Calculated properties

DFT (PBEsol) predicts that a (10-10) slab of rhombohedral Sc4PtCu2Ga (space group R-3m) (6.6 Å film) has a surface energy γ of 1.60 J/m².

DFT (PBEsol) predicts that a (010) slab of monoclinic PtGeSb (space group P2_1/c) (9.7 Å film) has a surface energy γ of 1.17 J/m².

DFT (LDA) gives a (010) slab of orthorhombic CoFe (space group Cmme) (7.9 Å film) an electronic DOS in a window of about ±0.2 eV centered on the Fermi energy of 1.239 states/eV per atom, a spin polarisation in the vicinity of the Fermi level of -65.71 % and a largest local magnetic moment (spin contribution) of 2.679 μ_B.

DFT (r2SCAN) predicts that a sulfur-on-nitrogen substitution (SN) (site 2 of 3) in rhombohedral Hf3Zr4N7 (space group R3) (1 in 14) (remark: doubtful) has a substitution energy E_sub of 2.44 eV.